r²SCAN gives Dy$_2$O$_2$Te (I4/mmm) (remark: has imaginary modes) a most imaginary phonon frequency of -33 cm^-1, a maximum phonon wavenumber of 602 cm^-1 and a highest zone-centre LO frequency of 559 cm^-1.
r²SCAN+rVV10 gives MnNbS$_5$ (P2$_1$/m) (remark: has imaginary modes) a most imaginary phonon frequency of -73 cm^-1 and a maximum phonon wavenumber of 540 cm^-1.
r²SCAN gives Ba$_2$CrNbS$_6$ (C2/m) (remark: has imaginary modes) a most imaginary phonon frequency of -20 cm^-1 and a maximum phonon wavenumber of 424 cm^-1.
r²SCAN+U gives Sr$_3$FeSn$_2$O$_9$ (P$\bar{3}$m1) (remark: has imaginary modes) a most imaginary phonon frequency of -137 cm^-1.
r²SCAN gives La$_6$SnO$_{12}$ (P$\bar{1}$) (remark: has imaginary modes) a most imaginary phonon frequency of -221 cm^-1.
r²SCAN+rVV10 gives AgIn$_3$Te$_4$ (P$\bar{4}$m2) (remark: has imaginary modes) a most imaginary phonon frequency of -24 cm^-1.
r²SCAN+rVV10 predicts that As$_4$Se$_2$S$_3$ (C2/c) (remark: has imaginary modes) has a most imaginary phonon frequency of -14 cm^-1 and a maximum phonon wavenumber of 372 cm^-1.
r²SCAN predicts that BiGa$_2$AlO$_6$ (C2/c) (remark: has imaginary modes) has a most imaginary phonon frequency of -22 cm^-1, a maximum phonon wavenumber of 937 cm^-1 and a highest zone-centre LO frequency of 937 cm^-1.
r²SCAN+rVV10 predicts that Tb$_7$PtI$_{12}$ (R$\bar{3}$) (remark: has imaginary modes) has a most imaginary phonon frequency of -40 cm^-1.
r²SCAN+rVV10 gives Bi$_3$O$_2$S$_3$ (I4/mmm) (remark: has imaginary modes) a most imaginary phonon frequency of -9 cm^-1 and a maximum phonon wavenumber of 528 cm^-1.
r²SCAN+rVV10 gives Os(NH$_3$)$_4$(NO)Cl$_3$ (I4mm) (remark: has imaginary modes) a most imaginary phonon frequency of -135 cm^-1, a maximum phonon wavenumber of 3522 cm^-1 and a highest zone-centre LO frequency of 3521 cm^-1.
r²SCAN gives BaPdO$_2$ (Cmcm) (remark: has imaginary modes) a most imaginary phonon frequency of -55 cm^-1, a maximum phonon wavenumber of 548 cm^-1 and a highest zone-centre LO frequency of 545 cm^-1.
r²SCAN+rVV10 predicts that TiP$_2$O$_6$F$_2$ (P$\bar{3}$m1) (remark: has imaginary modes) has a most imaginary phonon frequency of -47 cm^-1, a maximum phonon wavenumber of 1317 cm^-1 and a highest zone-centre LO frequency of 1297 cm^-1.
r²SCAN predicts that Sr2GaIrO6 (C2/m) (remark: has imaginary modes) has a most imaginary phonon frequency of -99 cm^-1.
r²SCAN+rVV10 gives Bi$_2$OS$_2$ (Ibam) (remark: has imaginary modes) a most imaginary phonon frequency of -67 cm^-1, a maximum phonon wavenumber of 481 cm^-1 and a highest zone-centre LO frequency of 480 cm^-1.
r²SCAN gives MgHfF6 (Fm-3m) (remark: has imaginary modes) a most imaginary phonon frequency of -21 cm^-1 and a maximum phonon wavenumber of 677 cm^-1.
r²SCAN gives AgBi(SO$_4$)$_2$ (R$\bar{3}$) (remark: has imaginary modes) a most imaginary phonon frequency of -59 cm^-1, a maximum phonon wavenumber of 1279 cm^-1 and a highest zone-centre LO frequency of 1279 cm^-1.
r²SCAN predicts that CuMgF$_4$ (I4/mcm) (remark: has imaginary modes) has a most imaginary phonon frequency of -31 cm^-1, a maximum phonon wavenumber of 583 cm^-1 and a highest zone-centre LO frequency of 566 cm^-1.
r²SCAN gives Bi5Ir2O12 (C2/m) (remark: has imaginary modes) a most imaginary phonon frequency of -73 cm^-1.
r²SCAN predicts that KBiF6 (P42/mcm) (remark: has imaginary modes) has a most imaginary phonon frequency of -31 cm^-1, a maximum phonon wavenumber of 592 cm^-1 and a highest zone-centre LO frequency of 592 cm^-1.
r²SCAN gives Ag6MgS4 (P42/nmc) (remark: has imaginary modes) a most imaginary phonon frequency of -48 cm^-1, a maximum phonon wavenumber of 398 cm^-1 and a highest zone-centre LO frequency of 398 cm^-1.
r²SCAN predicts that K$_3$PdH$_3$ (P4$_2$/mnm) (remark: has imaginary modes) has a most imaginary phonon frequency of -131 cm^-1 and a maximum phonon wavenumber of 1789 cm^-1.
r²SCAN+U+rVV10 predicts that FeF$_6$ (C2/c) (remark: has imaginary modes) has a most imaginary phonon frequency of -54 cm^-1 and a maximum phonon wavenumber of 1037 cm^-1.
r²SCAN predicts that BaInIrO6 (P312) (remark: has imaginary modes) has a most imaginary phonon frequency of -110 cm^-1.